monoclinic Ca2GaTcO6 (P21/c) by r²SCAN => N_3d(E_F) of Ca in states/(eV·Ca atom) 0.025, N_4s(E_F) of Ga in states/(eV·Ga atom) 0.019, N_4p(E_F) of Ga in states/(eV·Ga atom) 0.012, N_4d(E_F) of Tc in states/(eV·Tc atom) 1.06, N_2p(E_F) of O in states/(eV·O atom) 0.14